## 0.25 ML O(fcc)/Ir(111)-(2×2), surface Ir atom (bonded to H and 9 Ir; 1.2 Å below the adsorbate-free surface's top heavy atom; one of 2 alike) beside intact adsorbed SiMe2(NMe2)2, surface coverage 0.98 nm⁻²
r²SCAN on r²SCAN+rVV10 geometries results
atoms-in-molecules (AIM) charge on Ir in the ground state: -0.04 e
Bader charge on core-ionised Ir, counting the hole's positive charge: -0.20 e

## substitutional Ta at the Ni site 3.8 Å below the Si-terminated NiSi₂(111) surface
BEEF-vdW on rescaled rev-vdW-DF2 geometries results
remark: the same calculation in rev-vdW-DF2 missed its lab check on pure metals; a whole plane shifted sideways, so it may depend on the slab's size
substitution energy of Ta for Ni relative to solid Ta and ferromagnetic bulk Ni: 2.46 eV

## gold, monovacancy (Vac_Au)
RPBE results
remark: the same calculation in PBEsol missed its lab check
one third of the trace of the isotropic elastic dipole tensor, Tr(P)/3 (positive if the defect expands the lattice): -5.0 eV

## the reaction RhCl(PF3)2* + Al* → Rh(PF3)2* + AlCl* on Rh(211)
harmonic transition-state theory on rev-vdW-DF2 results
remark: this method missed its lab check on barriers; a bond is so stretched that an adsorbate may be little more than its pieces; the barrier may be far too high, as the path may not begin at the reactant's lowest pose; only an estimate, as no saddle converged
log10 of the forward reaction rate per site in s⁻¹ at unit coverages and 200 °C: 8.5
log10 of the forward reaction rate per site in s⁻¹ at unit coverages and 300 °C: 9.2
log10 of the forward reaction rate per site in s⁻¹ at unit coverages and 400 °C: 9.7

## β-Si3N4(0001) with 6.0 NH2 and 6.0 NH per nm², etch step (*N)2(*NH)Ge(NH2) + HCl(g) → (*N)2(*NH)GeCl + NH3(g) (HCl replacing NH2; Ge in place of the reacting Si atom), 1.50 nm² cell
r²SCAN+rVV10 results
energy of the highest occupied state of the initial slab, referenced to vacuum: -4.27 eV
slab LUMO energy vs. vacuum before the reaction step: -0.57 eV
highest occupied orbital energy ε_HOMO of the slab relative to E_vac (post-step, any volatile product removed): -4.55 eV
slab LUMO energy vs. vacuum after reaction, with any gas-phase product removed: -0.66 eV

## β-Ga2O3 (C2/m) with Ge on 1.67% of the Ga sites (6.3×10²⁰ cm⁻³), periodic array of neutral dopants, site beside 4 O, at the undoped r2SCAN lattice, site symmetry m, no spin-orbit coupling
LAK on r²SCAN geometries results
remark: not checked against measurements; another form is close in energy, and other methods may prefer it
ε_F − ε_c: 0.814 eV

## methylated amorphous SiO2 (a model of SiOCH), with 2.8 Si-CH3 and 1.4 OH per nm², bis(ethylcyclopentadienyl)ruthenium adsorbed on a full inhibitor layer of (dimethylamino)dimethyl(3,3,3-trifluoropropyl)silane (bound by SiMe2(C2H4CF3)(NMe2) + H* → SiC5H10F3* + C2H7N; 0.7 per nm²), 1.45 nm² cell
r²SCAN+rVV10 results
remark: not checked against measurements; one patch of a glass that a learned potential made; the slab may have a lower form
E_ads of the molecule (negative = bound): -0.71 eV

## germanium, substitutional oxygen (O_Ge), μ_tot(q = 0) = 0 μB, μ_tot(q = -1) = 1 μB
DFT (r2SCAN) results
remark: it has rearranged away from the named sites; depends on the cell's size; such values missed their lab check
energy released on relaxing charge state 0 from the equilibrium geometry of charge state -1 to its own: 0.06 eV
mean number of phonons emitted (Huang–Rhys factor) on relaxing in charge state 0 from the charge -1 geometry: 5.5
ħΩ (charge 0, 0/-1 configuration coordinate): 11 meV
energy released on relaxing charge state -1 from the equilibrium geometry of charge state 0 to its own: 0.07 eV
mean number of phonons emitted (Huang–Rhys factor) on relaxing in charge state -1 from the charge 0 geometry: 6.3
ħΩ (charge -1, 0/-1 configuration coordinate): 12 meV

## gaseous NiHCl
ωB97X-D3(BJ) results
dipole moment μ: 2.62 D

## Pd vacancy on the Pd/Si-terminated (10-10) surface of Fe₂P-type Pd₂Si, unreconstructed, termination with the lowest surface energy
DFT (r2SCAN) results
remark: not checked against measurements; the vibrations may not be converged with the k-points; a lower path may exist; the crystal distorts easily, so it may depend on the cell; may be far off, as the crystal is nearly unstable
Vineyard pre-exponential factor of the jump rate across [001]: 53 THz

## 2-cation-layer unsupported (101) slab of anatase TiO₂ (space group I41/amd), bare surfaces
r²SCAN+rVV10 results
remark: not checked against measurements
mean interplanar spacing of cation planes 1 and 2 over both film surfaces, indexed from each surface inwards: 3.485 angstrom

## Ta(110) with one Ta atom 4.6 Å below the surface replaced by Mo
RPBE on rescaled rev-vdW-DF2 geometries results
remark: the same calculation in rev-vdW-DF2 missed its lab check on pure metals
substitutional formation energy E_form (Mo supplied by solid molybdenum, Ta removed to solid tantalum): -0.37 eV

## NbPSe (Immm), structure optimized with r2SCAN, axes chosen so that c > b > a
LAK results
average Fermi velocity: 4.26 ×10⁵ m/s

## CHCHCHCCCHO(a) → CHCHCHCCCO(a) + H(a) on the Ru(10-11) facet
r²SCAN+rVV10//rev-vdW-DF2 results
remark: the same calculation in rev-vdW-DF2 missed its lab check
barrier height from the adsorbed reactant to the transition state: 1.08 eV

## isolated neutral Ir–Hg diatomic system, lowest electronic state found, relative to the separated-atom limit
scalar-relativistic CCSD(T) results
remark: not checked against measurements
interaction energy at a separation of 0.45 Å: 8070.5 eV
interaction energy at a separation of 1 Å: 351.4 eV
interaction energy at a separation of 1.1 Å: 223.5 eV

## amorphous indium gallium zinc oxide with an atomic ratio of In:Ga:Zn = 10:1:1, In atom (bonded to 6 O at 2.01 to 2.56 Å), non-defective cell, melt-quench realization 4
DFT (r2SCAN) results
remark: such values missed their lab check, which had only other elements; a learned potential made the glass
¹¹⁵In C_Q: 323 MHz
η_Q: 0.89

## HfZrO4 (Pc), Mg on Hf's site, polar orthorhombic phase, Hf and Zr in alternate (001) planes, charge -1, spin 1/2, about C1 symmetry, nucleus: O with 1 Hf at 1.99 Å, 1 Zr at 2.08 Å and 1 Mg at 2.16 Å, 2.67 Å from the atom with the most spin
hybrid DFT (HSE06) results
principal component of A(¹⁷O) with the smallest absolute value: -0.02 MHz
¹⁷O principal hyperfine coupling constant (middle by magnitude): -0.23 MHz
¹⁷O A-tensor eigenvalue of largest magnitude: -19.2 MHz
A_iso^core(¹⁷O): 5.13 MHz

## phosphosilicate glass (P/Si molar ratio 0.125, simulated as Si₃₂P₄O₇₄), reaction P-O + H2 → P-H + H-O of one molecule with one P-O bond, single site chosen for a low-energy product: bond length 1.58 Å, P under attack bound to 4 O, departing O bound to 1 P and 1 Si with a bond angle of 147°
r²SCAN+rVV10 results
remark: the glass is a bond-switching model
calculated gamma-point energy gap of the simulation cell before exposure to the molecule: 5.85 eV
calculated zone-center band gap of the supercell with the intact molecule next to the reaction site: 5.89 eV
calculated zone-center band gap of the reacted supercell: 5.82 eV

## dissociative attachment reaction e⁻ + [GaBr₃]2(g) → GaBr₃⁻(g) + GaBr₃(g)
r²SCAN-D4//ωB97X-D3(BJ) results
remark: not checked against measurements
E_th (thermochemical, 0 K): -1.21 eV

## isolated neutral Na–Ti diatomic system, energetically lowest electronic state obtained
scalar-relativistic r²SCAN results
energy spacing of the two most stable electronic configurations identified at an interatomic distance of 1.1 Å: 0.61 eV
energy spacing of the two most stable electronic configurations identified at an interatomic distance of 1.2 Å: 0.05 eV
energy spacing of the two most stable electronic configurations identified at an interatomic distance of 1.3 Å: 0.38 eV
energy spacing of the two most stable electronic configurations identified at an interatomic distance of 1.4 Å: 0.66 eV
energy spacing of the two most stable electronic configurations identified at an interatomic distance of 1.5 Å: 0.80 eV
energy spacing of the two most stable electronic configurations identified at an interatomic distance of 1.6 Å: 0.82 eV

## beta-Ga2O3 (C2/m), C on O's site, on the O site with 3 Ga neighbours at a mean 1.91 Å, net spin 0 μB at charge +2 and 1 μB at charge +1, in a metastable form at charge +1
hybrid DFT (HSE06) results
remark: one charge is never the lowest (negative U); the host also self-traps holes; such energies were too low in their lab check
E_em^vert (h⁺ capture, initial q = +1): 1.41 eV
vertical absorption energy for exciting a valence band electron to the defect at charge +2: 4.09 eV

## the gas-phase dissociation Et2O → CH3CH2OCH2 + CH3, parent molecule: diethyl ether
ωB97M-V//ωB97X-D3(BJ) results
remark: not checked against measurements
BDE at 0 K: 3.67 eV

## gas-phase reaction La(OSiMe3)3 → La(OSiMe3)2 + OSiMe3
ωB97M-V//PBE0-D3(BJ) results
remark: not checked against measurements
bond dissociation energy at 298 K (as an enthalpy): 533.7 kJ mol⁻¹
ΔG (298 K, 1 bar): 476 kJ mol⁻¹
ΔG (500 K, 1 bar): 433 kJ mol⁻¹
ΔG (700 K, 1 bar): 390 kJ mol⁻¹

## gas-phase dissociative electron attachment e⁻ + SnF4(NMe3) → SnF3(NMe3) + F⁻
r²SCAN-D4//ωB97X-D3(BJ) results
remark: not checked against measurements
E_th (thermochemical, 0 K): 1.49 eV